Simulation summary

A neutral vacancy on the Br sublattice (V_Br) in Cs2InCrBr6 in Fm-3m (relative to the pure elements, supercell of 30 atoms) was studied in MACE-MPA-0 (machine-learned potential) (remark: not the ground state), where its E_f equals 1.51 eV.